Li2MnSnSe4 [I-4], Ag substituting for Mn, 1 in 4 / CAM-B3LYP / computed largest energy gap near the Fermi level 2.411 eV / computed gap between the highest occupied and lowest unoccupied levels 0.000 eV / largest on-site spin moment 4.503 μ_B [experiment: undoped Li2MnSnSe4 (orthorhombic): band gap 2.03 eV]